## Rh5PtNi4 [P3m1], -3.6% uniaxial strain along [0001], other dimensions held
PBEsol results
remark: doubtful
D(E) averaged from about 0.2 eV below to about 0.2 eV above EF: 1.708 states/eV per atom
degree of spin polarisation around EF: -2.38 %
highest spin magnetic moment among all atomic sites: 0.747 Bohr magnetons
strain energy: 18.88 meV per atom
longitudinal stress in uniaxial tension (+) or compression (−): -15.93 GPa

## Hf5Zn2Al [I4/mmm], on the lattice of Ti5Zn2Al
r2SCAN results
D(E) averaged from about 0.2 eV below to about 0.2 eV above EF: 0.681 states/eV per atom
G_VRH: 77.25 GPa
VRH Young's modulus: 206.6 GPa
c11: 281.4 GPa
c12: 172.7 GPa
c13: 182.4 GPa

## BaRuN3 [#26]
AM05 results
D(E) averaged from about 0.2 eV below to about 0.2 eV above EF: 0.254 states/eV per atom

## CaAl2 [#166]
PBEsol+D3 results
remark: doubtful: it relaxed to a cell whose proportions differ from the given one's by over 8%
D(E) averaged from about 0.2 eV below to about 0.2 eV above EF: 0.548 states/eV per atom
average vF: 6.433 10⁵ m/s

## Pd5Hf [#65]
SOGGA results
D(E) averaged from about 0.2 eV below to about 0.2 eV above EF: 0.458 states/eV per atom

## RuNi2Si2 [I4/mmm]
WC results
D(E) averaged from about 0.2 eV below to about 0.2 eV above EF: 0.445 states/eV per atom

## Cu5SnSi [#123], -3% uniaxial strain along [110]
MS1 results
D(E) averaged from about 0.2 eV below to about 0.2 eV above EF: 0.277 states/eV per atom

## Ba3Pb2Si2 [#71]
r2SCAN results
D(E) averaged from about 0.2 eV below to about 0.2 eV above EF: 0.640 states/eV per atom

## Pt7Cu [#225]
LAK results
D(E) averaged from about 0.2 eV below to about 0.2 eV above EF: 1.178 states/eV per atom

## La4PtSe3 [#65], +0.5% uniaxial strain along [010]
PBEsol results
D(E) averaged from about 0.2 eV below to about 0.2 eV above EF: 0.648 states/eV per atom
strain energy: 0.220 meV per atom
longitudinal stress in uniaxial tension (+) or compression (−): 0.588 GPa

## Y2Hf2Ir3 [#166]
HSE06 results
D(E) averaged from about 0.2 eV below to about 0.2 eV above EF: 0.258 states/eV per atom

## Lu2InSi2 [#71], on the lattice of Lu2AlSi2
r²SCAN+SOC results
D(E) averaged from about 0.2 eV below to about 0.2 eV above EF: 0.336 states/eV per atom

## TiAl3-type Pd3In [I4/mmm]
SOGGA results
D(E) averaged from about 0.2 eV below to about 0.2 eV above EF: 0.454 states/eV per atom
average vF: 5.774 10⁵ m/s
G_VRH: 56.46 GPa
VRH Young's modulus: 153.4 GPa
c11: 236.9 GPa
c12: 133.9 GPa

## Mg2Y6N [#225], -2.4% biaxial strain in the (001) plane
LDA results
D(E) averaged from about 0.2 eV below to about 0.2 eV above EF: 1.262 states/eV per atom

## Ni2Te3 [R-3]
PBEsol results
D(E) averaged from about 0.2 eV below to about 0.2 eV above EF: 0.552 states/eV per atom
G_VRH: 34.62 GPa
VRH Young's modulus: 90.99 GPa
c11: 145.2 GPa
c12: 65.04 GPa
c13: 55.51 GPa

## Sn2ZrSeTe5 [#156]
HSE06+D3(BJ) results
D(E) averaged from about 0.2 eV below to about 0.2 eV above EF: 0.132 states/eV per atom

## Pd4InGa5 [#8]
PBEsol results
D(E) averaged from about 0.2 eV below to about 0.2 eV above EF: 0.289 states/eV per atom

## Nb3Au2 [#139]
PBEsol results
D(E) averaged from about 0.2 eV below to about 0.2 eV above EF: 0.670 states/eV per atom

## ZrW3 [#71]
r2SCAN results
D(E) averaged from about 0.2 eV below to about 0.2 eV above EF: 0.657 states/eV per atom
average vF: 5.134 10⁵ m/s

## Pt3Cu2Zn3 [#71]
vdW-DF3-opt1 results
D(E) averaged from about 0.2 eV below to about 0.2 eV above EF: 0.252 states/eV per atom

## ZrAlGe [#63]
PBEsol results
D(E) averaged from about 0.2 eV below to about 0.2 eV above EF: 0.459 states/eV per atom

## CuBeSe2 [#122], +1% uniaxial strain along [110]
EV93 results
D(E) averaged from about 0.2 eV below to about 0.2 eV above EF: 0.701 states/eV per atom

## SnCd2S2Se [#107]
revTPSS results
D(E) averaged from about 0.2 eV below to about 0.2 eV above EF: 0.134 states/eV per atom

## La2P [#139]
PBEsol results
D(E) averaged from about 0.2 eV below to about 0.2 eV above EF: 1.255 states/eV per atom
G_VRH: 35.61 GPa
VRH Young's modulus: 90.49 GPa
c11: 107.2 GPa
c12: 39.78 GPa
c13: 42.15 GPa